Computed values

* dimer-reconstructed Si(100)-(2×1) surface with each dimer atom capped by one H, etch step (*Si)SiF3 + HF(g) + HF(g) → *SiH + HF(g) + SiF4(g) (HF breaking the last Si-Si back bond, with a second HF as the proton's relay; once the site has reacted with 2 HF), simulation cell with a 1.18 nm² cross-section parallel to the surface: rev-vdW-DF2//r2SCAN+rVV10 (remark: r2SCAN+rVV10 missed its lab check on barriers) activation barrier (from the adsorbed state) 1.58 eV, transition-state energy (relative to the separated reactants) 0.95 eV, reverse barrier (from an intermediate) 2.76 eV
* OH-terminated α-cristobalite SiO₂(101), 4.9 single SiOH/nm², reaction O-Hf(NEtMe)3* → O-HfH(NEtMe)2* + MeN=CHMe (β-hydride elimination; following O-H* + Hf(NEtMe)4 → O-Hf(NEtMe)3* + HNEtMe; the grafted Hf is bonded to one O and one OH of the surface), cell cross-section 1.63 nm² parallel to the surface: rev-vdW-DF2//r2SCAN+rVV10 (remark: not checked against measurements; the saddle may be that of another motion) activation barrier 1.59 eV, reverse barrier (from the adsorbed products) 0.44 eV, overall barrier (largest rise from any state to a later one, desorption included) 2.09 eV